Crystal, Symmetry, Case, Method, Remark, Result
α-gallium nitride, -, "boron substituting for nitrogen (B_N), relaxed off-site B, interstitial–vacancy-like configuration, defect charge +4", HSE06 (partly with r2SCAN force constants) + T-matrix, "not checked against measurements; the defect's scattering is probably a little low; a weak resonance can come from the cell's size; from a small supercell, whose images affect the defect strongly; the force constants are rough", resonant frequency of phonon–defect scattering 2.3 THz
3C-SiC, F-43m, "O on C's site next to interstitial H, in its lowest form at each charge", r2SCAN, the pair may not be bound; not checked against measurements, "relaxation volume of the defect with charge +3, electron chemical potential at the VBM 1.7 Å³; relaxation volume in charge state +3 with the Fermi level at the conduction band minimum 0.3 Å³; minimum dE_f/dε over defect orientations for biaxial tensile strain in the (001) plane, q = +3, EF at the VBM -54 meV/%; (dE_f/dε_∥)_max over orientations, (001) biaxial strain, tension positive, q = +3, EF = E_VBM -21 meV/%; strain derivative of the defect formation energy for uniaxial stress along [110] (tensile strain positive), charge state +3, EF at the VBM, minimum over defect orientations -52 meV/%; formation energy change per unit tensile strain under [110] uniaxial stress, highest value over orientations, q = +3, EF at the valence band maximum 9 meV/%"
H transfer from adsorbed CH₃NH to the Ni/Si-terminated NiSi(010) surface (unit cell with b < a < c) to give CH₃N* and H*, -, -, rev-vdW-DF2, not checked against measurements, reaction energy for separately adsorbed reactants and products -0.27 eV
"hydroxylated monoclinic HfO2(-111), with 2.3 terminal OH and 2.3 bridging OH per nm²", -, "O atom (bonded to C, and to Hf of the surface) of intact adsorbed acetone, coverage 0.76 per nm²", HSE06 ΔSCF on r2SCAN+rVV10 geometries, not checked against measurements; a bond of the surface opens, core-level O 1s binding-energy shift (relative to O bonded to C in gaseous acetone) -1.80 eV
clean α-Al₂O₃(0001) slab, -, "F atom (bonded to B, and to Al of the surface) of intact adsorbed BF3, areal coverage of 0.73 per square nanometer", HSE06 ΔSCF on r2SCAN+rVV10 geometries, "its lab check passed, but had no case like this; partly dissociated, with a bond stretched by over 18%", "F 1s binding energy (referenced to the vacuum level of the adsorbate-free surface, calibrated to one measured line) 691.89 eV"
zinc blende SiGe, -, "iron at an interstitial site (Feᵢ), an ordered alloy, charge +1, spin 3/2, about C3v symmetry, nucleus: Si with 4 Ge at 2.40 Å, 4.58 Å from the atom with the most spin, mean of 6 alike", r2SCAN on HSE06 geometries, -, Voronoi atomic spin population ρ 0.005 electrons
cation-codoped polar orthorhombic HfO₂ containing La (12.5% of cation sites) and Ta (12.5% of cation sites), -, "stress-free boundary conditions, one quasirandom Hf₂₄La₄Ta₄O₆₄ simulation cell, whole-cell polarization switching that swaps polar and spacer layers", PBEsol, not checked against measurements; the polar phase is strongly distorted, "transition-state energy for polarization switching, relative to the initial polar state 27.7 meV per formula unit; relative energy of the reversed state (initial state = 0, dopants not redistributed) -15.1 meV per formula unit; half the switched polarization along c 40.6 μC/cm²"
"B2(a) → 2 B(a), IrAl(110), Al/Ir termination", -, -, r2SCAN+rVV10//rev-vdW-DF2, the same calculation in rev-vdW-DF2 missed its lab check, barrier height from the adsorbed reactant to the transition state 1.25 eV
gas-phase ion-pair process e⁻ + MnO(OH)₂ → MnO(OH)⁺ + OH⁻ + e⁻, -, -, PBE0-D3(BJ)//ωB97X-D3(BJ), not checked against measurements, thermodynamic threshold (T = 0 K) 10.96 eV
gas-phase C₂H₄ elimination from Ir(C₂H₄)(CO)⁻ yielding Ir(CO)⁻, -, -, ωB97M-V//ωB97X-D3(BJ), "not checked against measurements; unsure, as CCSD(T) disagrees; includes a large, rough spin-orbit shift", dissociation energy D_0 2.19 eV
a-InGaZnO₄ obtained at a quenching rate of 270 K ps⁻¹, -, "In atom (bonded to 5 O and 1 H; to 5 O without the defect; 1.77 Å from the defect) at interstitial H (charge -1; as H on metal; nearest metals Zn at 1.6 Å, In at 1.8 Å, Ga at 2.5 Å, Zn at 3.0 Å and In at 3.2 Å)", r2SCAN, "not checked against measurements; a learned potential made the glass; usually not the lowest form at this charge; without the cell's charged background, about 0.2 eV higher per unit of positive charge; with the core hole its sign may differ", initial-state contribution to the In 1s binding energy shift from the average over In atoms in the defect-free film -0.14 eV; initial-state ΔBE(In 1s) vs. the same atom without the defect -0.33 eV
"Si(100)-(2×1), with one H on each dimer atom", -, "etch step (*Si)2(*SiH)SiH + HCl(g) → (*Si)2SiHCl + *SiH2 (HCl breaking the Si-Si dimer bond; doped with As; As in place of a subsurface Si, two bonds from the site), 1.18 nm² cell", HSE06-D3(BJ)//r2SCAN+rVV10, "not checked against measurements; a state is metallic, and so sensitive to the k-mesh; for very heavy doping, and the dopant's effect is uncertain by about 0.1 eV; its electronic state is in doubt", E_rxn (product minus isolated reactants) -0.81 eV
wurtzite indium nitride, -, nickel substituting for indium (Ni_In), HSE06, -, dNN(Ni–N) at q = +3 1.74 Å; off-center displacement of Ni (charge state +3) 0.56 Å; dNN(Ni–N) at q = 0 1.97 Å; off-center displacement of Ni (charge state 0) 0.01 Å
Ru(0001) with 1.0 F per nm² on its terrace, -, "etch step *RuO2F + *F → RuO2F2(g) (the Ru is an adatom, and takes F from the terrace), 1.01 nm² cell", r2SCAN+rVV10, not checked against measurements; a higher saddle may lie on the way, forward activation energy 0.42 eV; overall activation barrier including product desorption (maximum energy increase from any state to a subsequent one) 5.51 eV
first intermediate in the aqueous cleavage of the Si-O bond of Si(OH)3-OB(OH)2 (a cluster model of borosilicate glass) by water, -, "3 further explicit waters, in pure water, associative path; at this point: adduct", ωB97M-V/SMD//B3LYP-D4, -, Wiberg bond index of the Si–O bond to the leaving group 0.58; intrinsic atomic orbital partial charge on the central silicon atom 1.90 e; q_IAO(leaving O) -0.89 e
GaMe3 adsorbed on bare α-MoO3(010), -, 0.77 intact molecules per nm², r2SCAN+rVV10, "the gap nearly closes, so it's sensitive to the cell and method; at best metastable, as a reacted form is lower in r2SCAN+rVV10", shortest bond from adsorbate Ga to surface O 2.20 Å; largest Δd(Ga-C) on adsorption 0.026 Å
Ge (Fd-3m) with Bi on 0.463% of the Ge sites (2.0×10²⁰ cm⁻³), -, "periodic array of neutral dopants, at the undoped r2SCAN lattice, no spin-orbit coupling, conduction band edge taken at L", r2SCAN, not checked against measurements; the sampled k-points may miss some valleys, height of the Fermi level above the conduction band bottom in the undoped crystal with the same free-electron density and a uniform neutralising background 0.211 eV
elementary step N₂* → 2N* on the Rh(211) surface, -, -, RPBE//rev-vdW-DF2, -, barrier height from the adsorbed reactant to the transition state 1.70 eV; ETS − E(gas-phase reactant) 1.23 eV
"amorphous mixed oxide of indium, gallium and zinc in the atomic proportions 1:1:4", -, "O atom (bonded to 4 Zn at 1.96 to 2.07 Å), defect-free, melt-quenched sample 4", LAK on r2SCAN geometries, such values missed their lab check; a learned potential made the glass, NQCC C_Q for ¹⁷O 1.62 MHz
gas-phase reaction Ru(C2H5)Cp(CO) + Si(OOH)(OSiH3)3 → RuH(OOSi(OSiH3)3)(C2H5)Cp(CO), -, second reactant: a molecular model of a hydroperoxide; surface modeled: silica, r2SCAN-D4//ωB97X-D3(BJ), "not checked against measurements; a species has a lower, rearranged form", ΔH of reaction at 298 K -25.9 kJ mol⁻¹
methylated amorphous SiO₂ with 2.8 × 10¹⁴ Si-CH₃/cm² and 1.4 × 10¹⁴ OH/cm² (SiOCH model), -, "MoCl5 adsorbed on a full inhibitor layer of butylphosphonic acid (bound by BuPO3H2 + OH* → PC4H10O3* + H2O; 0.7 per nm²), 1.45 nm² of surface per supercell", transition-state theory on rev-vdW-DF2//r2SCAN+rVV10, not checked against measurements; one patch of a glass that a learned potential made; the slab may have a lower form; with estimated vibrations, Arrhenius parameter Ea of molecular desorption at 400 °C 1.28 eV; log10 of the molecular desorption rate constant in s⁻¹ at 250 °C 5.4; log10 of the molecular desorption rate constant in s⁻¹ at 400 °C 8.2; log10 of the molecular desorption rate constant in s⁻¹ at 550 °C 9.9
the gas-phase dissociative ionization e⁻ + CoCp(CO)(N2) → CoCp(CO)⁺ + N2 + 2 e⁻, -, -, ωB97M-V//ωB97X-D3(BJ), not checked against measurements; a ground state's spin is unsure, thermodynamic threshold (T = 0 K) 7.26 eV
Zr₅Sn₃S, P6₃/mcm, r2SCAN-optimized geometry, r2SCAN with spin–orbit coupling + Boltzmann transport with a constant mean free path, the same calculation in r2SCAN missed its lab check; so anisotropic that a polycrystal's value can lie far from the mean, apparent Hall density at T = 295 K based on the magnitude of the average RH 3.65 ×10²² cm⁻³; Hall mobility per nm of mean free path at 295 K 0.529 cm² V⁻¹ s⁻¹
crystalline Si₃Ge (P-4m2) with 7.5×10²⁰ cm⁻³ of Ga impurities at 6.25% Ge-site occupancy, -, "ordered alloy, periodic dopants in charge state q = 0, undoped lattice parameters from r2SCAN, w/o SOC", TASK on r2SCAN geometries, the same calculation in HSE06 missed its lab check, rigid-band c-axis hole optical mass of the dopant-free host at the same carrier concentration 0.314 mₑ; Drude optical mass transverse to c for the rigid valence bands of the undoped host with the same number of holes 0.315 mₑ